LiErSe2 (R-3m) | HSE06 (remark: 4f levels left out) | calculated band gap: 2.43 eV